When a Mn-for-Ga substitution complexed with interstitial F in GaN (charge 0, spin 3/2, about Cs symmetry, nucleus: Ga with 4 N at 1.93 to 1.94 Å, 3.26 Å from the atom with the most spin, mean of 2 alike) is calculated with HSE, the nuclear quadrupole coupling constant (NQCC) of gallium-69 is 4.61 MHz, the EFG asymmetry (Vxx − Vyy)/Vzz is 0.45, the Voronoi atomic spin population ρ is 0.009 electrons, the PAW-sphere s spin population of the atom is 0.004 electrons, the l = 1 component of the spin population in the atom's PAW sphere is 0.008 electrons and the Nd↑ − Nd↓ in the atom's PAW sphere is -0.001 electrons.